Calculated properties

unpassivated clean AlN(11-20) surface, reaction Be (adatom) + Al (top layer) → Be (top layer) + Al (adatom) (an adatom's exchange into the top layer), 1.07 nm² surface cell by RPBE//r2SCAN+rVV10 (remark: not checked against measurements) -> reaction energy (ΔE$_{rxn}$) -0.65 eV
clean Ir(111) surface, reaction MoO2Cl2 → MoO2Cl* + Cl*, at a gas pressure of 10 Pa, in a 1.02 nm² simulation cell by transition-state theory on r2SCAN+rVV10 (remark: this method missed its lab check on sticking probabilities; a higher saddle may lie on the way) -> base-10 logarithm of the reverse rate coefficient in s⁻¹ at 250 °C 10.6
the reaction CH3C(CH)CH* → CH3CCH* + CH* on Mo(321) by optB88-vdW//rev-vdW-DF2 (remark: not checked against measurements) -> energy change of the surface reaction, each species adsorbed on its own -0.45 eV
ionization of aqueous HNCS to NCS⁻ and H⁺, ligand, in any protonation state: thiocyanate by r2SCAN-D4/SMD//B3LYP-D4 with 12 explicit outer waters (remark: the method's mean absolute error on like measurements is 2.0 log units; a structure keeps a stray imaginary mode) -> pK_a at 25 °C -2.5
hydrogen-terminated Ge(110) surface, reaction SnCl2(g) + H* → SnHCl2* (insertion in a surface bond) at a surface Ge atom, 1.36 nm² surface cell by transition-state theory on HSE06-D3(BJ)//r2SCAN+rVV10 (remark: not checked against measurements) -> decadic logarithm of the rate per available site in 1/s, from the gas phase over the barrier, at 1 Torr and 300 °C -5.2, decadic logarithm of the rate per available site in 1/s, from the gas phase over the barrier, at 1 Torr and 400 °C -4.2, decadic logarithm of the rate per available site in 1/s, from the gas phase over the barrier, at 1 Torr and 500 °C -3.5, log10 k (s⁻¹) for barrier crossing from the adsorbed state, 300 °C -0.3, log10 k (s⁻¹) for barrier crossing from the adsorbed state, 400 °C 1.6, log10 k (s⁻¹) for barrier crossing from the adsorbed state, 500 °C 3.1
gas-phase dissociative ionization e⁻ + AlCl2(OiPr) → AlCl(OiPr)⁺ (rearranged) + Cl + 2 e⁻ by B2GP-PLYP-D3(BJ)//ωB97X-D3(BJ) (remark: not checked against measurements) -> thermochemical threshold E$_{th}$(0 K) 12.07 eV
(1,5-cyclooctadiene)(ethylcyclopentadienyl)iridium adsorbed on α-cristobalite SiO2(101) with 4.9 single silanols per nm², not dissociated, surface concentration 0.61E14 cm-2 by RPBE-D3//r2SCAN+rVV10 (remark: the same calculation in r2SCAN+rVV10 missed its lab check) -> adsorbate binding energy E$_{b}$ (more negative = stronger binding) -0.95 eV
ZnInGaO$_{4}$ (indium gallium zinc oxide) in R3m, Pt$_{\mathrm{In}}$ center by r2SCAN (remark: the spin is unsure) -> number of singly occupied orbitals in the +1 charge state 0.0, number of singly occupied orbitals in the 0 charge state 1
the gas-phase reaction CoCp(CO) + Si(OH)(OSiH3)3 → CoH(OSi(OSiH3)3)Cp(CO), second reactant: a molecular model of a lone silanol; surface modeled: silica by ωB97M-V//ωB97X-D3(BJ) (remark: not checked against measurements) -> Δ‡H at 298 K (singlet PES, referenced to separated reactants) 81.7 kJ/mol
bare C54-TiSi2(001), MoO2Cl2 adsorbed on a full inhibitor layer of pyridine (bound by pyridine → C5H4N* + H*; 3.8 per nm²), less one molecule per cell,, 1.57 nm² cell, gas at 10 Pa by transition-state theory on optB88-vdW//r2SCAN+rVV10 (remark: not checked against measurements; the slab has a lower form; with estimated vibrations) -> log10 of the fractional coverage of physisorbed or chemisorbed intact molecules in equilibrium with the gas at 400 °C, not counting reactions -1.5
gas-phase dissociation Hf(tBu)Cl3⁻ → HfCl3 + tBu⁻ by ωB97M-V//ωB97X-D3(BJ) (remark: not checked against measurements) -> dissociation energy (T = 0 K) 3.90 eV
clean Ru(0001) surface, F atom (bonded to C, and to Ru of the surface) of intact adsorbed CH3F, θ = 0.99 nm⁻² by PBEsol ΔSCF on r2SCAN+rVV10 geometries (remark: its lab check passed, but had no case like this) -> BE(F 1s) relative to the Fermi edge with single-line experimental calibration 686.25 eV
wurtzite aluminum nitride in P6$_{3}$mc, Ni$_{\mathrm{i}}$ center, isotropic average, with 1e20 neutral defects per cm³ by HSE06 (partly with r2SCAN force constants) + T-matrix and Boltzmann transport (remark: the same calculation in r2SCAN missed its lab check) -> reduction in lattice thermal conductivity at room temperature 55 %, excess thermal resistivity at room temperature 3.6 m K/kW
aqueous-phase complexation of [InCl$_{4}$(H$_{2}$O)$_{2}$]⁻ with Cl⁻ yielding [InCl$_{5}$(H$_{2}$O)]²⁻ and H$_{2}$O by ωB97M-V/SMD//B3LYP-D4 with no outer waters (remark: this method missed its lab check; the method's mean absolute error on like measurements is 8.1 log units) -> log10 of the complex formation constant at 25 °C 2.3, standard Gibbs free energy change for the reaction at 25 °C -13.3 kJ/mol
the gas-phase dissociative electron attachment e⁻ + ZrCl3(NSi2H6) → ZrCl3⁻ + NSi2H6 by PBE0-D3(BJ)//ωB97X-D3(BJ) (remark: not checked against measurements; a ground state's spin is unsure) -> thermochemical threshold E$_{th}$(0 K) 3.25 eV
4H-SiC (P63mc) with Te on 1.56% of the Si sites (7.6×10²⁰ cm⁻³), periodic array of neutral dopants, site beside 4 C (hexagonal), at the undoped r2SCAN lattice, site symmetry 3m, no spin-orbit coupling by r2SCAN (remark: not checked against measurements; another form is close in energy, and other methods may prefer it) -> host-core-aligned shift of the valence band maximum (VBM) with doping -0.029 eV, unfolded spectral weight of the valence band maximum 99 %, VBM weight on Te 0.5 %, ΔE$_{C}$ on doping (host-core aligned) -0.020 eV, unfolded spectral weight of the conduction band minimum 84 %, Te share of the CB edge 3.6 %